DFT results

Zn3TlInSe6 in R3
functional: GGA-PBEsol
volume: 25.2 Å³/atom

monoclinic AuH₂KS₂ in Pm
functional: GGA-PBEsol
mean electron effective mass: 0.24 m_e

monoclinic Ni₃Ta
functional: vdW-DF
calculated band gap: 0.00 eV

cubic ScPtCuTl intermetallic in F4̄3m
functional: PET-OMat-S (machine-learned potential)
elastic constant C11: 106.8 GPa
elastic constant C12: 109.8 GPa
elastic constant C44: 48.69 GPa